DFT results

compound & symmetry & functional & crystallographic density D$_x$ [g/cm³] & crystal binding energy relative to isolated atoms [eV per atom] & density of states at the Fermi energy [per eV per atom] \\
\hline
orthorhombic TiHfSi$_2$ & Amm2 & DFT-r2SCAN & 7.37 & 5.89 & 0.268 \\